DFT results

- Pb3Hf2O7 [I4/mmm, No. 139]: HSE06+D3 computed bandgap 3.0 eV
- NiAs-type FeSb [P63/mmc]: DFT-r2SCAN computed bandgap 0.0 eV
- K4S3 [R-3m, No. 166]: r2SCAN+rVV10 computed bandgap 2.1 eV
- Eu2SeCl2 [P-3m1, No. 164]: r2SCAN+rVV10 computed bandgap 0.5 eV